Simulation summary

At the rev-vdW-DF2 level, CHCHCC adsorbed on Mo(110) shows a shortest C–Mo bond length between adsorbate and surface of 2.05 Å, a longest carbon-carbon bond length in the adsorbate of 1.45 Å and a longest C-H bond length in the adsorbate of 1.13 Å.